DFT results

Crystal & Case & Theory & Result \\
\hline
Hf0.5Zr0.5O2, tetragonal, S.G. P42/nmc, 3.12% of cation sites occupied by Ce & stress-free, one quasi-random Zr16Hf15CeO64 cell & r2SCAN+rVV10 & effective CN of Ce 7.6; mean bond length around Ce 2.289 Å; effective CN of Hf 6.6; mean bond length around Hf 2.141 Å; effective CN of Zr 6.7; mean bond length around Zr 2.156 Å \\
Ce-substituted Pca2₁ HfO2, 6.25% of cation sites & clamped to the polar phase's (111) plane at -1% biaxial strain, in its own lowest orientation, one quasi-random Hf30Ce2O64 cell & r2SCAN+rVV10 & effective CN of Ce 6.7; mean bond length around Ce 2.255 Å; effective CN of Hf 6.8; mean bond length around Hf 2.128 Å; effective CN of O 3.4; mean bond length around O 2.132 Å \\
polar orthorhombic (Pca21) ZrO2 with Ce on 6.25% of the cation sites & clamped to the polar phase's (111) plane at -2% biaxial strain, in its own lowest orientation, one quasi-random Zr30Ce2O64 cell & r2SCAN+rVV10 & effective CN of Ce 6.8; mean bond length around Ce 2.255 Å; effective CN of Zr 6.8; mean bond length around Zr 2.135 Å; effective CN of O 3.4; mean bond length around O 2.139 Å \\
polar orthorhombic (Pca21) Hf0.5Zr0.5O2 with Ce on 6.25% of the cation sites & (001) film at +1% biaxial strain, one quasi-random Hf15Zr15Ce2O64 cell & r2SCAN+rVV10 & effective CN of Ce 6.7; mean bond length around Ce 2.273 Å; effective CN of Hf 6.7; mean bond length around Hf 2.142 Å; effective CN of Zr 6.7; mean bond length around Zr 2.154 Å \\
orthorhombic antipolar ZrO2 (space group No. 61, Pbca) containing cerium on 18.8% of its cation sites & stress-free, one quasi-random Zr26Ce6O64 cell & r2SCAN+rVV10 & effective CN of Ce 6.8; mean bond length around Ce 2.274 Å; effective CN of Zr 6.8; mean bond length around Zr 2.156 Å; effective CN of O 3.4; mean bond length around O 2.171 Å \\
HfO2 with the monoclinic P21/c structure and 12.5% cationic substitution by Ce & stress-free, one quasi-random Hf28Ce4O64 cell & r2SCAN+rVV10 & effective CN of Ce 6.7; mean bond length around Ce 2.251 Å; effective CN of Hf 6.7; mean bond length around Hf 2.132 Å; effective CN of O 3.4; mean bond length around O 2.144 Å \\
monoclinic (P21/c) Hf0.5Zr0.5O2 with La on 6.25% of the cation sites, Ce on 3.12% of the cation sites and compensating vacancies on 1.56% of the O sites & stress-free, one quasi-random Zr15Hf14La2CeO63 cell & r2SCAN+rVV10 & effective CN of Ce 6.3; mean bond length around Ce 2.267 Å; effective CN of O 3.3; mean bond length around O 2.146 Å \\
Ce-substituted Pca2₁ Hf0.5Zr0.5O2, 18.8% of cation sites & stress-free, one quasi-random Hf13Zr13Ce6O64 cell & r2SCAN+rVV10 & effective CN of Ce 6.8; mean bond length around Ce 2.273 Å; effective CN of Hf 6.7; mean bond length around Hf 2.139 Å; effective CN of Zr 6.7; mean bond length around Zr 2.151 Å \\